DFT results

Q: What does DFT (PBEsol) give for Ge-site Sb (SbGe) in Co7 Ge6 Ti4 [Im-3m] (with 16.7% antimony)?
A: The DOS within ~0.4 eV of EF is 0.886 states/eV per atom.

Task: estimate the PBEsol+DMFT result for Al substituting for Fe in FeIr3 [Pm-3m] (1 in 8).
Answer: maximum long-time d-shell magnetic moment in the paramagnetic phase 1.559 Bohr magnetons and max. d-shell μ_inst 2.311 Bohr magnetons

Task: estimate the HSE06 hybrid DFT result for ilmenite-type MgSnO3 [R-3].
Answer: cell volume per atom 11 A^3/atom

Task: estimate the MACE-MPA-0 (machine-learned potential) result for KFeAs [P4/nmm].
Answer: cell volume per atom 27 A^3/atom

Task: estimate the DFT-LDA result for La4 Sb1 Se1 Te2 [P2/m].
Answer: DOS within ~0.4 eV of EF 0.609 states/eV per atom

Q: What does r2SCAN meta-GGA give for Ga substituting for Ge in Mg2GeO4 [Imma] (1 in 4)?
A: The net μ_spin per cell is 1 Bohr magnetons and the maximum local spin moment is 0.169 Bohr magnetons.

Task: estimate the r2SCAN+SOC result for the strontium telluride(10-10) surface [P63/mmc] (d_slab = 11.9 Å) (remark: doubtful: it includes the strain energy of another functional's geometry).
Answer: γ_surf 0.5 J m-2

Task: estimate the r2SCAN meta-GGA result for the Cu1 H2 K1(110) surface [C2/m] (d_slab = 16.6 Å).
Answer: γ_surf 0.4 J m-2

Q: What does r2SCAN+D3(BJ)-ATM give for Ag4 As3 Ba2 Sb1 [P-4m2]?
A: The DOS within ~0.4 eV of EF is 0.300 states/eV per atom.

Task: estimate the DFT (PBEsol) result for Fe3 Mn2 Pd1 [C2/m] (remark: doubtful).
Answer: B0 177 GPa

Q: What does r2SCAN meta-GGA give for a neutral Zr vacancy in BaZrP2 [R-3m] (28-atom cell)?
A: The average outward displacement of the defect's nearest neighbors is 0.141 angstrom and the largest displacement of a host atom is 0.184 angstrom.

Task: estimate the HSE06 hybrid DFT result for a neutral O monovacancy (VO) (site 1 of 3) in lithium manganese borate [P-6] (supercell of 36 atoms) (remark: not the ground state).
Answer: calculated widest DOS gap near the Fermi level EF 2.700 eV, calculated HOMO-LUMO gap 2.700 eV, net μ_spin per cell 30 Bohr magnetons and maximum local spin moment 4.351 Bohr magnetons

Q: What does HSE06 hybrid DFT give for the (100) surface of Ir5Rh4 [I4/mmm] (16.1 Å film)?
A: The work function is 4.6 eV.

Task: estimate the r2SCAN+SOC result for the (110) surface of WN [Pm-3m] (9.6 Å film).
Answer: work function 3.7 eV
Measurements on WN (phase not stated) find a work function of 5 eV.

Task: estimate the WC result for the In2 Pd2 Sc1(0001) surface [P-3m1] (d_slab = 5.5 Å) (remark: doubtful: it includes the strain energy of another functional's geometry).
Answer: γ_surf 1.1 J m-2

Task: estimate the r2SCAN meta-GGA result for the (010) surface of Zr3C2O [C2/m] (4.9 Å film).
Answer: work function 2.8 eV

Q: What does HSE06 hybrid DFT give for a (10-10) film of Ge1 Ni2 Y1 (~10 Å thick, indexed on the ordered crystal's axes, outermost Ni replaced by Co)?
A: The net magnetic moment μ is 0.2 Bohr magnetons per atom.

Q: What does r2SCAN meta-GGA give for Co-site Ir (IrCo) (next to 4 Al and 4 Hf) in Al2 Co3 Hf1 [P-3m1] (1 of 18 replaced) (remark: doubtful: the cell isn't fully relaxed)?
A: The substitution energy E_sub is -1.0 eV.

Q: What does r2SCAN+D3(BJ) give for a neutral Ag monovacancy (VAg) in Ag2 Sr1 Te2 [I4/mmm] (25-atom cell, chemical potentials of the pure elements) (remark: doubtful: it includes the strain energy of another functional's geometry)?
A: The E_f is 0.6 eV.

Task: estimate the r2SCAN+SOC result for Pd-site Bi (BiPd) in L12 PdCu3 (1 of 8 replaced) (remark: doubtful: it includes the strain energy of another functional's geometry).
Answer: substitution energy E_sub 1.7 eV

Q: What does r2SCAN meta-GGA give for a neutral Al monovacancy (VAl) (site 4 of 4) in Al8 Hf1 Sc3 [Cm] (supercell of 36 atoms)?
A: The DOS within ~0.4 eV of EF is 0.549 states/eV per atom.

Task: estimate the DFT-LDA result for Pd-site Fe (FePd) in In1 Mg3 Pd3 [R-3m] (1 of 12 replaced) (remark: doubtful: it includes the strain energy of another functional's geometry).
Answer: substitution energy E_sub 2.6 eV

Q: What does r2SCAN+D3(BJ) give for Mo1 Nb4 S10 [R3m]?
A: The DOS within ~0.4 eV of EF is 0.566 states/eV per atom.

Q: What does DFT-LDA give for S-site Te (TeS) (site 3 of 3) in Rb1 S5 Tl1 [Cm] (1 of 20 replaced) (remark: doubtful: it includes the strain energy of another functional's geometry)?
A: The substitution energy E_sub is 0.4 eV.